DFT results

We ran r²SCAN on Ga$_2$MnPt$_3$ in C2/m and found that its occupation n_4p per Ga atom is 2.3 and its DOS-weighted average of E − E$_F$ over occupied Ga 4p states is -4.98 eV.
We ran r2SCAN+rVV10 on C$_8$H$_6$ClNO$_4$ in P$\bar{1}$ and found that its occupation n_2p per N atom is 1.9, its occupied N 2p band centre relative to the VBM is -7.27 eV, its occupation n_3p per Cl atom is 5.0 and its occupied Cl 3p band centre relative to the VBM is -2.54 eV.